DFT results

We ran PBE+U on silver thallium manganese fluoride (AgTl$_{4}$MnF$_{9}$) in Pmc2$_{1}$ and found that its cell volume per atom is 19.2 Å³ per atom.